Simulation summary

crystal  symmetry  system  functional  remark  result  expt.
WTeCl4  P-1  -  rev-vdW-DF2  -  ΔE_f -0.86 eV atom⁻¹  -
Rb2SrCdCl6  Fm-3m  lattice parameters set to Cs2SrCdCl6 values  r²SCAN  without LO-TO splitting  highest phonon wavenumber at q = 0 (without LO–TO splitting) 284 cm⁻¹  -
Zr2TiHfO8  C222  -  GW (G0W0 from r2SCAN)  -  calculated VBM–CBM gap 4.90 eV  -
NiSbO2  C2221  under uniaxial strain of +3% in the [100] direction  PBEsol+DMFT  -  largest persistent d-electron local moment in the paramagnet 0.920 μB; largest instantaneous d-electron local moment 1.044 μB  -
ZrTiAs  I4/mmm  P = 5 GPa  DFT-LDA  -  mean atomic volume 16.3 Å3/atom  -
Pt4Si3Ge  Pm  -  DFT-LDA  -  density of states N(E) averaged over approximately E_F ± 0.2 eV 0.241 states/eV per atom  -
BaFeSO6  P312  -  GGA-PBEsol  -  single-crystal elastic constant C44 41.27 GPa; maximum site-projected spin moment 1.590 μB; Poisson's ratio (Hill) 0.307; polycrystalline P-wave velocity 6.437 km s⁻¹; S-wave velocity of the polycrystalline material 3.395 km s⁻¹; Debye temperature from elastic constants 488.4 K  -
Ge3Si3C2  Pmm2  P = 3 GPa  DFT-LDA  -  mean atomic volume 15.2 Å3/atom  -
PtIn2  Fm-3m  -1.2% (111) biaxial strain  GGA-PBEsol  without LO-TO splitting  highest phonon wavenumber at q = 0 (without LO–TO splitting) 145 cm⁻¹  -
AgTlS2  P-4m2  -  HSE  -  ΔE_f -0.20 eV atom⁻¹  -
D022 TaAl3  -  -  TM  -  calculated VBM–CBM gap 0.00 eV  band gap 0 eV (metallic, no gap)
K3RbCl4F4  Amm2  -  PET-MAD-S 1.6 (machine-learned potential)  -  arithmetic mean of the Voigt and Reuss shear moduli 9.00 GPa; E_VRH 24.05 GPa; highest Γ-point phonon frequency of the simulation cell 447.4 cm⁻¹; mixing energy relative to RbClF and KClF in the I4/mmm structure 4.959 meV per atom; Poisson's ratio (Hill) 0.336; polycrystalline P-wave velocity 3.771 km s⁻¹  -
Mg2TiGa  P4/mmm  -  AM05  -  density of states N(E) averaged over approximately E_F ± 0.2 eV 0.589 states/eV per atom; avg. Fermi velocity v_F 3.571 10⁵ m/s  -
MnSn  P213  on the lattice of MnGe  PET-OMat-S (machine-learned potential)  -  lowest Γ-point phonon frequency excluding acoustic modes (imaginary reported as negative) 135.1 cm⁻¹  -
Cu2ZnBr4  P-42m  P = 1.5 GPa  r²SCAN  -  lowest Γ-point phonon frequency excluding acoustic modes (imaginary reported as negative) 44.34 cm⁻¹  -
LiTaPtCd  F-43m  -  GGA-PBEsol  -  single-crystal elastic constant C44 109.5 GPa; Poisson's ratio (Hill) 0.312; polycrystalline P-wave velocity 4.418 km s⁻¹; S-wave velocity of the polycrystalline material 2.310 km s⁻¹; Debye temperature from elastic constants 308.4 K  -
Mg3HgS4  P-43m  (110) plane strained biaxially by +3%, remaining dimensions unchanged  PBEsol+D4  -  static k value 9.4  -
In2GaBP4  Pmm2  -  r2SCAN+SOC  -  mean atomic volume 20.4 Å3/atom  -
Ti2Ta2C3  C2/m  -  PET-OMat-S (machine-learned potential)  without LO-TO splitting  highest phonon wavenumber at q = 0 (without LO–TO splitting) 683 cm⁻¹  -
GaIn3P3Sb  Cm  -  PET-OMat-S (machine-learned potential)  -  mean atomic volume 27.3 Å3/atom  -
Hf2SiN  Immm  -  DFT-LDA  -  density of states N(E) averaged over approximately E_F ± 0.2 eV 0.484 states/eV per atom; avg. Fermi velocity v_F 4.120 10⁵ m/s  -
LiBiTi2O6  Pmm2  -  TASK  doubtful  directionally averaged hole effective mass (harmonic mean) 2.246 m_e  -
Sc2ZrMg  Pmmm  -  MS-B86bl  doubtful: the average over energy may be far from the value at the Fermi level itself, and can even change the other way  density of states N(E) averaged over approximately E_F ± 0.2 eV 1.542 states/eV per atom  -
Mg6GeO8  Fm-3m  -  GGA-PBEsol  -  lowest Γ-point phonon frequency excluding acoustic modes (imaginary reported as negative) 206.6 cm⁻¹; average high-frequency dielectric constant 3.162; lattice thermal conductivity (κ_xx + κ_yy + κ_zz)/3 at 300 K 14.34 W/mK; mean κ_lat of the monoisotopic crystal at T = 300 K 14.75 W/mK; polarization-averaged long-wavelength refractive index 1.778; n_e − n_o 0.000  -
Sc2PN  R-3m  -  GGA-PBEsol  -  ρ(300 K) 23.4 μΩ-cm  -
TiPtAl2  P4/mmm  -  RPA@r2SCAN  -  ΔE_f -0.71 eV atom⁻¹  -
MoAlC  P4/nmm  lattice parameters set to NbAlC values  GGA-PBEsol  -  calculated VBM–CBM gap 0.00 eV  -
antifluorite Na2Se  -  -  LC-ωPBE  -  calculated VBM–CBM gap 7.64 eV  -
CdLaZnIn2  I4mm  -  GGA-PBEsol  -  density of states N(E) averaged over approximately E_F ± 0.2 eV 0.270 states/eV per atom; arithmetic mean of the Voigt and Reuss shear moduli 36.45 GPa; E_VRH 92.50 GPa; single-crystal elastic constant C11 103.2 GPa; single-crystal elastic constant C12 41.28 GPa; single-crystal elastic constant C13 51.21 GPa  -
CaNi4S2O6  P-3m1  -  GGA-PBEsol  -  mean distance to the closest neighbouring atom 1.992 Å; unit-cell edge length a 5.760 Å; c 5.496 Å; average distance between O and its 3 nearest neighbours 1.912 Å  -
Sr2BN2Cl  R-3m  -  BEEF-vdW  -  single-crystal elastic constant C33 70.72 GPa; single-crystal elastic constant C44 11.65 GPa; Poisson's ratio (Hill) 0.327; polycrystalline P-wave velocity 4.582 km s⁻¹; S-wave velocity of the polycrystalline material 2.323 km s⁻¹; Debye temperature from elastic constants 278.5 K  -
SnGeSi3  R3m  -  GGA-PBEsol  -  single-crystal elastic constant C33 153.2 GPa; single-crystal elastic constant C44 41.23 GPa; Poisson's ratio (Hill) 0.255; Vickers hardness H_V from an empirical formula 6.296 GPa; polycrystalline P-wave velocity 5.670 km s⁻¹; S-wave velocity of the polycrystalline material 3.250 km s⁻¹  -